Q: What does r2SCAN+rVV10 give for Cs2KUSe4 (P2/m)?
A: The largest spin magnetic moment in an atom-centered sphere is 1.33 μB.

Task: estimate the r2SCAN result for Y<sub>3</sub>Co<sub>4</sub>B<sub>4</sub>C<sub>3</sub> (I4/mmm, No. 139).
Answer: largest spin magnetic moment in an atom-centered sphere 1.10 μB